Computed values

Ba2SrReO6 (C2/m), neutral Cu interstitial, 30-atom cell, from the pure elements / r2SCAN+rVV10 (remark: doubtful: it includes the strain energy of another functional's geometry) / defect formation energy: 2.59 eV
AuNiBi (F-43m), neutral Au-on-Bi antisite, 24-atom cell, from the pure elements / r2SCAN meta-GGA / defect formation energy: 0.82 eV
In3Al5P6Sb2 (Cm), neutral Al vacancy (site 5 of 5), 48-atom cell, from the pure elements / HSE06 hybrid DFT (remark: doubtful: it includes the strain energy of another functional's geometry) / defect formation energy: 5.37 eV
Ba₂Al₄Si₃Ge (P4̄m2), neutral Al vacancy (site 1 of 3), 30-atom supercell, referenced to the pure elements / optB88-vdW (remark: doubtful: it includes the strain energy of another functional's geometry) / defect formation energy: -0.18 eV